Simulation summary

| crystal | symmetry | case | theory | remark | result |
|---|---|---|---|---|---|
| Ta3Ru4Al(110) slab | P4/mmm, tetragonal | 10.8 Å slab | MS-PBEl | - | near-Fermi-level density of states (DOS, window half-width ≈ 0.2 eV) 0.649 states/eV per atom |
| PdNiF6(11-20) slab | R-3, rhombohedral | 12.3 Å slab | PBEsol | - | surface energy 0.77 J/m² |
| CaRh2Ge2 | I4/mmm | Na substituting for Ca, 1 in 5 | r²SCAN | - | near-Fermi-level density of states (DOS, window half-width ≈ 0.4 eV) 0.320 states/eV per atom |
| Ta2VO6 | P42/mnm | - | PBEsol+SOC | not the ground state | largest atomic spin magnetic moment 2.306 Bohr magnetons; max. abs. orbital moment on a single atom 0.054 Bohr magnetons |